Calculated properties

Within DFT-PBEsol, rock-salt BaTe (+2% biaxial strain in the (001) plane, other dimensions held) (remark: doubtful) is found to have a m_e* of 0.36 mₑ.
InAl3P4 (I-42m) was studied in DFT (LDA) (remark: doubtful), where its m_e* equals 0.35 mₑ.
Within GLLB-SC, half-Heusler TiCoSb (F4̄3m, No. 216) is found to have a m_e* of 1.64 mₑ.
Within PBE+D3, CsK3Br4 (Pm-3m) is found to have a m_e* of 0.39 mₑ.
Within PBE+D3(BJ), B1 MgO (+1.5% shear strain between [001] and [110]) is found to have a m_e* of 0.35 mₑ.
Within DFT (LDA), rock-salt BaS is found to have a m_e* of 0.42 mₑ.
Within DFT (LDA), xenotime-type LuPO₄ is found to have a m_e* of 0.47 mₑ.
Rb₂HgO₂ (I4/mmm, No. 139) (on the lattice of Cs2HgO2) was studied in DFT-PBEsol, where its m_e* equals 0.66 mₑ.
Measurements on unstrained ZnSe (cubic, F-43m) find an electron mass of 0.16 m_e. Within DFT (LDA), sphalerite ZnSe (+2% uniaxial strain along [001], other dimensions held) is found to have a m_e* of 0.08 mₑ.
Within DFT-PBE, hafnon (HfSiO₄) (at 6 GPa) (remark: doubtful) is found to have a m_e* of 3.04 mₑ.
Within DFT-PBEsol, La₄O₄SeS (C2/m, No. 12) is found to have a m_e* of 0.87 mₑ.
MgS (P6₃mc, No. 186) was studied in BLYP, where its m_e* equals 0.27 mₑ.
cristobalite-like BPO₄ (at 1.5 GPa) was studied in PW91, where its m_e* equals 0.58 mₑ.
InGa₂AlAs₄ (P4̄m2, No. 115) (on the lattice of InGa2AlP4) was studied in SCAN (remark: doubtful), where its m_e* equals 0.29 mₑ.
In experiments on unstrained AlAs (zincblende, F-43m), the electron mass is 0.35 m_e (300 K). Within PBEsol+D3, zinc-blende AlAs (-1.2% uniaxial strain along [110]) (remark: doubtful) is found to have a m_e* of 0.30 mₑ.
CaMg₂Bi₂ (P3̄m1, No. 164) (at 4 GPa) was studied in DFT-PBEsol, where its m_e* equals 0.28 mₑ.
B1 SrS was studied in DFT-PBEsol, where its m_e* equals 0.40 mₑ.
Within DFT-PBEsol, zinc-blende BN is found to have a m_e* of 0.38 mₑ.
2H-LiNbS2 (P63/mmc) (at 12 GPa) was studied in DFT-PBEsol, where its m_e* equals 0.46 mₑ.
Within DFT-PBEsol, GaAl2P2As (Cm) (remark: doubtful) is found to have a m_e* of 0.33 mₑ.
In the lab, RbI (Fm-3m) shows an electron mass of 0.72 m_e (polaron mass, cyclotron resonance). Within DFT-PBEsol, rock-salt RbI (Fm-3m) is found to have a m_e* of 0.33 mₑ.
Within DFT-PBEsol, vacancy-ordered double perovskite Cs₂SnCl₆ (at 1.5 GPa) is found to have a m_e* of 0.45 mₑ.
Within DFT-PBEsol, Ga₂AlN₃ (I4̄m2, No. 119) (on the lattice of In2AlN3) is found to have a m_e* of 0.11 mₑ.
Within DFT-PBEsol, ScTaO₄ (I4̄m2, No. 119) (remark: doubtful) is found to have a m_e* of 0.48 mₑ.